DFT-HSE06 predicts that a Sc₈FeCu₂(110) slab (space group C2/m) (13.4 Å slab) has a work function of 3.17 eV.
DFT-HSE06 predicts that In₂TeS₅ (space group P1) has a computed band gap of 2.71 eV.
r2SCAN+rVV10 predicts that a Sr₂Pd₄P₃(100) slab (space group I-4m2) (4.2 Å slab) has a density of states within about 0.2 eV of the Fermi level of 0.475 states/eV per atom.
DFT-PBEsol predicts that a Ga₅N₂P₃(100) slab (space group Imm2) (7.1 Å slab) has an electron affinity of 4.01 eV.
DFT-r2SCAN predicts that an O-for-N substitution (O_N) (next to 4 Cr, 1 Ti and 1 Zr) in CrTiZrN₃ (space group I4mm) (1/15 substitution) (remark: doubtful: it includes the strain energy of another functional's geometry) has a substitution energy of -1.67 eV.
PET-MAD-S 1.6 (machine-learned potential) gives the (10-11) surface of CaZn2Sb2 (space group P-3m1) (13.6 Å film) a surface energy of 0.41 J/m².
DFT-HSE06 predicts that a BaSn₂Ge₂(100) slab (space group I4/mmm) (7.4 Å slab) has a computed band gap of 0.00 eV.
r2SCAN-L predicts that a neutral K vacancy (site 1 of 2) in K3HfTa2O9 (space group P-3m1) (45-atom cell, from the pure elements) (remark: doubtful: it includes the strain energy of another functional's geometry) has a formation energy of 4.76 eV.
DFT-PBEsol gives a neutral Mg-on-Si antisite in Mg3Y3CuSi2 (space group P-62m) (27-atom cell, from the pure elements) a formation energy of 2.54 eV.
BLYP predicts that an IrCo₄Ag₃(11-20) slab (space group P3m1) (6.7 Å slab) (remark: doubtful: it includes the strain energy of another functional's geometry) has a surface energy of 1.06 J/m².
DFT-PBEsol gives a GePbC(11-20) slab (space group P-3m1) (7.7 Å slab) a work function of 4.32 eV.
GAM predicts that Ti substituting for Cr in RbCdCrCl6 (space group P312) (1 in 6) (remark: doubtful: it includes the strain energy of another functional's geometry) has a substitution energy of -1.42 eV.
SG4 predicts that Hf₅CuPb₃ (space group P6₃/mcm) has a density of states within about 0.4 eV of the Fermi level of 0.728 states/eV per atom.
HSEsol+SOC gives a PbCdSnTe₃(100) slab (space group Imm2) (8.8 Å slab) an electron affinity of 4.27 eV.
DFT-HSE06 predicts that Re substituting for Hg in cinnabar-type HgSe (space group P3221) (1 in 12) has a substitution energy of 2.73 eV.
DFT-r2SCAN gives a neutral Al vacancy (site 2 of 10) in AgAl5 (space group P3m1) (48-atom cell) a mean outward shift of the defect site's first shell of neighbours of -0.041 Å and a largest shift of a host atom of 0.181 Å.